Calculated properties

HSEsol predicts that SiSBr2 (C2/c) has a ΔH<sub>f</sub> of -0.84 eV atom⁻¹.